Task: estimate the DFT (PBEsol) result for monoclinic K2SnCl2I4 in No. 12.
Answer: mh* (harmonic average over directions) 0.815 mₑ